Calculated properties

Compound & Space group & System & Functional & Energy of substitution [eV] \\
\hline
Au2BaCa2 & I4/mmm & Cd-for-Au substitution, site fraction 1/10 & r2SCAN meta-GGA & 1.16 \\
HfZrCr4 & F-43m & Ti substituting for Hf, 1 in 4 & PET-MAD-S 1.6 (machine-learned potential) & 0.07 \\